First-principles data

[r2SCAN molecular dynamics] monoclinic ZrO2(-111), initially bare, with O replaced by 2 F at 6.8 per nm², recoil ejection of ZrF from the surface, kick along the outward normal to the group ZrF as a whole with ligands that it shared with its neighbours, which has 4 Zr-O, 3 Zr-F and 1 F-Zr bonds to the surface and whose Zr lies 2.95 Å below the highest atom, 1.33 nm² cell at 0 K (remark: not checked against measurements): outward kinetic energy left to the ZrF2O once it has escaped (estimated after a recoil of 14.42 eV) = 1.21 eV, outward kinetic energy left to the ZrF2O once it has escaped (estimated after a recoil of 16.89 eV) = 3.18 eV, outward kinetic energy left to the ZrF2O once it has escaped (estimated after a recoil of 28.15 eV) = 12.71 eV